Computed values

PET-OMAD-S (machine-learned potential) run on Ga4Te2SeS (space group Cm) finished: lowest optical phonon frequency at Γ (imaginary shown as negative) = -46.37 1/cm